Computed values

[MACE-MPA-0 (machine-learned potential)] BiLi2N4Ta (space group C2/m, No. 12): wavenumber of the lowest-lying optical phonon at the Brillouin zone centre (negative if imaginary) = -179.6 1/cm
[PET-MAD-S 1.6 (machine-learned potential)] CdSnSSe (space group P4/mmm): wavenumber of the lowest-lying optical phonon at the Brillouin zone centre (negative if imaginary) = -66.22 1/cm